Calculated properties

| crystal | system | functional | remark | log10 of the Ru(0001)/Si₃N₄ uptake rate ratio at 150 °C | log10 of the Ru(0001)/Si₃N₄ uptake rate ratio at 250 °C | log10 of the Ru(0001)/Si₃N₄ uptake rate ratio at 350 °C |
|---|---|---|---|---|---|---|
| bare Ru(0001) against amorphous Si₃N₄ having 4.3 NH₂ and 4.3 NH sites per nm² | initial uptake of tricarbonyl(2,3-dimethylbutadiene)ruthenium after the inhibitor trimethoxy(propyl)silane (100 Pa; a full layer wherever it stays), under 10 Pa of precursor | transition-state theory on r2SCAN+rVV10 (no better than guessing on published processes) | this method missed its lab check on sticking probabilities; first steps on ideal surfaces, not a film's selectivity; one patch of a glass that a learned potential made; the slab has a lower form; this approach missed its lab check on selectivity; uptake on Ru(0001) may be too high | -0.9 | -1.2 | -1.4 |